Simulation summary

Formula; Space group; Case; Functional; Remark; Result
Nb2Mn3Ge; R-3m; neutral Ge vacancy, 24-atom cell; HSE06; doubtful; net spin magnetization integrated over the cell 34.85 μB
GaFe4Ti5; No. 123; -; PBEsol; -; compression modulus 184 GPa
Ba5Sr4Ca4; P-1; La substituting for Sr, 1 in 8; HSE06; -; substitution energy 0.51 eV
SnZr2Mg; No. 139; neutral Mg-on-Sn antisite, supercell size: 36 atoms; r2SCAN; -; "average outward relaxation of the first-neighbor shell around the defect -0.011 Å; displacement d_max of the most displaced host atom 0.041 Å"